crystal  space group  case  functional  volume [Å³/atom]
V2IrNi2Si4  P3m1, #156  under uniaxial strain of +2% in the [0001] direction  SevenNet-l3i5 (machine-learned potential)  14.3